First-principles data

Cr2Si6Ti in C222, no. 21, (001) facet, 19.0 Å thick layer; rVV10 (remark: doubtful); work function 4.6 eV
CuTa in R-3m, no. 166, (11-20) facet, 9.7 Å thick layer; DFT-PBEsol; mean distance to the nearest neighbour 2.598 Å; distance between the film's outermost nuclei 8.007 Å; shortest distance between two atoms 2.527 Å
FePtNi2 in Pmmm; DFT (LDA); formation energy -0.1 eV per atom
Pb3S2Se in C2/m; DFT-PBEsol; computed gap between filled and empty levels 0.174 eV